Calculated properties

PbReO$_4$I in No. 31 was studied in r2SCAN+rVV10, where its density equals 7.24 g/cm³, its energy above competing phases equals 10 meV/atom and its cohesive energy equals 4.95 eV/atom.
CoP2 in Pnnm (compare: structure) was studied in PBEsol, where its volume in PBEsol equals 12.65 Å³ per atom and its formation energy in PBEsol equals -0.638 eV per atom.
Within r2SCAN+rVV10, Zr$_2$Si$_2$AsTe in No. 129 is found to have a formation energy of -0.9 eV/atom.
Within HSE06, Na$_6$H$_2$TeS in No. 123 is found to have a theoretical band gap of 3.5 eV.
Within r²SCAN, ThPd$_2$Ge$_2$ in No. 139 is found to have a formation energy of -0.8 eV/atom.
HgVO$_3$ in No. 12 was studied in r2SCAN+rVV10, where its volume equals 15 Å³/atom.
LiOCN (lithium cyanate) in No. 160 was studied in r²SCAN, where its density equals 1.88 g/cm³ and its energy above competing phases equals 102 meV/atom.
Rh$_3$PtP$_2$ in No. 115 was studied in r²SCAN, where its volume equals 14 Å³/atom.
BiHg6Pd2Pr in No. 139 was studied in r2SCAN+rVV10, where its density equals 12.40 g/cm³, its energy above competing phases equals 73 meV/atom and its states at Fermi level equals 0.38 per eV per atom.
Within r2SCAN+rVV10, Ra$_3$B$_2$Se$_6$ in No. 167 is found to have a volume of 32 Å³/atom.
SrTmTl$_5$Pb in No. 71 was studied in r²SCAN (remark: 4f moments left out), where its magnetic moment equals 0.0 μB/atom.
Cs$_6$Tl$_4$Ca$_5$Cl$_{20}$ in No. 44 was studied in HSE06, where its theoretical least direct gap equals 4.23 eV.